AlInGa₄Te₃S₃ (space group Cm, No. 8) was studied in rSCAN (remark: doubtful: it includes the strain energy of another functional's geometry), where its ΔH$_{mix}$ relative to In$_2$Ga$_4$Te$_3$S$_3$ (Cm) and Al$_2$Ga$_4$Te$_3$S$_3$ (Cm) equals -12.92 meV/atom.